Simulation summary

| Crystal | Symmetry | Case | Functional | Remark | Ballistic conductance Gb [G₀] | Specific ballistic conductance Gb/A [×10¹⁵ S/m²] | Specific ballistic conductance (G/A) divided by its bulk value | σ/σ_bulk in the constant relaxation time approximation with τ = τ_bulk |
|---|---|---|---|---|---|---|---|---|
| IrSi | Pnma | free-standing 0.47 nm diameter [010] nanowire, 4 atoms per repeat, as Ir2Si2, 300 K, current along the wire | RPBE on rescaled r2SCAN geometries | not checked against measurements | 1.41 | 0.615 | 0.910 | 1.49 |